HSE gives substitutional Mn on the Mg site (Mn<sub>Mg</sub>) in normal spinel magnesium aluminate a minimum Mn–O interatomic distance in charge state 0 of 1.99 Å and an off-centre displacement of the Mn atom at charge 0 of 0.00 Å.